* Lu2Ge2O7 (space group C2/m), interstitial N: DFT-r2SCAN (remark: with the framework broken) binding energy of one added N atom -3.64 eV